Simulation summary

Within HSE06 on r²SCAN geometries, an O atom (bonded to 4 In; to 3 In without the defect; 3.19 Å from the defect) at interstitial H (charge -1; as a hydroxyl; nearest metals Ga at 2.4 Å, In at 2.5 Å, In at 2.7 Å, In at 2.9 Å and In at 3.1 Å) in amorphous InGaZnO4 (remark: such values missed their lab check; a learned potential made the glass; metals trap two of the electrons, and in HSE06 such forms are almost never as stable as charge +1; includes a lasting rearrangement of the glass) is found to have a C_Q(¹⁷O) of 3.98 MHz.